| Compound | Theory | Shortest bond from adsorbate Mo to surface Si [Å] | Shortest bond from adsorbate Mo to surface Mo [Å] | Longest Mo-P bond length within the adsorbate [Å] | Longest F-P bond length within the adsorbate [Å] |
|---|---|---|---|---|---|
| Mo(PF3)3 adsorbed on Si-terminated hexagonal MoSi2(10-11) | rev-vdW-DF2 | 2.53 | 3.14 | 2.36 | 1.59 |